LDA gives Ag3LaGa2O6 (C2/m) (remark: doubtful: it includes the strain energy of another functional's geometry) a mixing energy relative to AgGaO2 and AgLaO2 in the R-3m structure of 85.28 meV per atom.
LDA predicts that Ag3La2GaO6 (C2/m) (remark: doubtful: it includes the strain energy of another functional's geometry) has a mixing energy relative to AgGaO2 and AgLaO2 in the R-3m structure of 97.80 meV per atom.